First-principles data

BaSr8CaSi4Se8 in P2_1/m
functional: r²SCAN
V/N: 30.1 Å^3/atom

Mg2ZnBN3 in P6_3/mmc
functional: r²SCAN
V/N: 12.1 Å^3/atom

Cs2Zr27Bi18N18 in P-6m2
functional: r²SCAN
modulus of rigidity: 19 GPa
E: 49 GPa

MgPt3(20-21) in P6_3/mmc
functional: r²SCAN
specific surface energy: 1.69 J m-2

CdSeS in P213
functional: r2SCAN+rVV10
V/N: 22.6 Å^3/atom

CeBiMg2Mo6O24 in P2_1
functional: r²SCAN
remark: the magnetic order is undecided
net magnetization: 0.03 Bohr magnetons per atom

LiGdMg14Se16 in I4/mmm
functional: HSEsol
theoretical electronic band gap: 2.53 eV

Ti5Si4 in P4_12_12, elements: metals
functional: r²SCAN
minimum site-exchange energy of two unlike atoms: 3.69 eV

BeZnSi2As4 in Pc
functional: HSE06
theoretical smallest direct gap: 1.87 eV
bandgap calculated with spin–orbit coupling (SOC): 1.55 eV

BiGa(BO3)2 in C2
functional: DD-RSH-CAM with spin-orbit coupling
theoretical electronic band gap: 6.71 eV

Ta3WNi2N(103) in I4_1/amd, spin-unpolarized
functional: r²SCAN
specific surface energy: 3.09 J m-2

ZnSCl2 in C2
functional: r²SCAN
calculated density: 2.29 g/cc
energy relative to competing phases: 12 meV per atom
energy of cohesion: 2.76 eV atom⁻¹

Ti5Si3N(10-12) in P6_3/mcm
functional: r²SCAN
specific surface energy: 2.28 J m-2

SnTaS2 in P6_3/mmc
functional: r2SCAN+rVV10
net magnetization: 0.00 Bohr magnetons per atom

LaNiO3 in P2_1/m
functional: r²SCAN
calculated density: 6.93 g/cc
energy relative to competing phases: 200 meV per atom
energy of cohesion: 5.71 eV atom⁻¹
experiment: LaNiO3 (rhombohedral, R-3c): density 7.219 g/cm³

1H-CaAlSi(10-12) in P-6m2
functional: r²SCAN
specific surface energy: 0.99 J m-2

antimony(III) azide (Sb(N3)3) in P-1
functional: G0W0 with spin-orbit coupling
theoretical electronic band gap: 4.28 eV

Gd3SiO5N in Cmc2_1
functional: r²SCAN
formation enthalpy: -3.25 eV atom⁻¹

PtHf7V8W4O48 in P1
functional: HSE06
theoretical electronic band gap: 3.66 eV

CaFe4O7 in P-3
functional: r2SCAN+U
calculated density: 4.52 g/cc
energy relative to competing phases: 26 meV per atom
experiment: CaFe4O7 (monoclinic): density 4.44 g/cm³

beta-YF3-type samarium trifluoride(101)
functional: r²SCAN
specific surface energy: 0.70 J m-2

K2MgTiO4 in Pca2_1
functional: HSE06
theoretical electronic band gap: 5.85 eV

Ru11BrClO47 in P1
functional: HSE06
theoretical electronic band gap: 2.68 eV

LiGaGeO4 in I-4
functional: r²SCAN
net magnetization: 0.00 Bohr magnetons per atom

B14As3P11 in P-4m2
functional: HSE06 with spin-orbit coupling
ΔEg (smallest vertical gap minus band gap, HSE06 with SOC): 0.00 eV
decrease in the HSE06 bandgap on including SOC: 0.05 eV

La4Zn3Sb8 in I-42m
functional: r2SCAN+rVV10
V/N: 27.3 Å^3/atom

Cs4Na3CaSbTe3 in P4/nmm
functional: G0W0@r2SCAN
theoretical G₀W₀ quasiparticle band gap: 2.94 eV

Zr2Ge3(110) in Pmmn
functional: r²SCAN
workfunction: 4.09 eV

Hf2Zr4C4O3(001) in P2_1/m
functional: PBEsol
workfunction: 4.81 eV

Co2NS4 in Pca21
functional: r2SCAN+rVV10
remark: the magnetic order is undecided
net magnetization: 0.29 Bohr magnetons per atom

V4Cd2C3(0001) in P-3m1
functional: r²SCAN
workfunction: 4.40 eV

LiSbTe2 in R-3m
functional: r2SCAN+rVV10
calculated density: 5.65 g/cc
energy relative to competing phases: 22 meV per atom
energy of cohesion: 2.84 eV atom⁻¹